Calculated properties

We ran transition-state theory on HSE06-D3(BJ)//r2SCAN+rVV10 on the reaction O-[C5H13O2Si]* + Hf(MeCp)2Me(OMe) → O-Hf(MeCp)2(OMe)* + [C5H13O2Si]Me (Hf(MeCp)2Me(OMe) = methoxo(methyl)bis(methylcyclopentadienyl)hafnium) at a full inhibitor layer of trimethoxy(propyl)silane (bound by Si(nPr)(OMe)3 + H* → SiC5H13O2* + CH4O; 2.8 per nm²), less one molecule per cell, on amorphous SiO₂ with 4.1 OH/nm² (1.45 nm² cell, gas at 10 Pa) (remark: not checked against measurements; a spectator ligand has slipped on or left its metal; an unconfirmed saddle; one patch of a glass that a learned potential made; the separated products may be too high; the slab has a lower form; with estimated vibrations) and found that its log10 of the net rate per site in s⁻¹, ignoring competing reactions (150 °C) is -23.9, its log10 of the net rate per site in s⁻¹, ignoring competing reactions (250 °C) is -19.9 and its log10 of the net rate per site in s⁻¹, ignoring competing reactions (350 °C) is -17.2.